Calculated properties

Sr<sub>3</sub>Al<sub>2</sub>Cd<sub>4</sub> (space group C2/m) by PBEsol -> lowest ω<sub>opt</sub>(Γ) (< 0 if imaginary) 36.41 cm⁻¹